First-principles data

## Sn3Pb3P8 in P-6, at 1 GPa
PBEsol results
volumetric mass density: 6.903 g/cm3
mean NN distance: 2.620 Å
mean distance d_avg of the 4 nearest atoms from the Pb site: 3.103 Å